Computed values

Q: What does r2SCAN meta-GGA give for Si-doped Σ5 (310)[001] symmetric tilt grain boundary in fcc Ir (1.07 solute atoms per nm²) (remark: this method missed its lab check)?
A: The segregation energy at the most favorable segregation site, referenced to the lowest-energy bulk Ir site (negative means segregation is favorable) is -0.91 eV.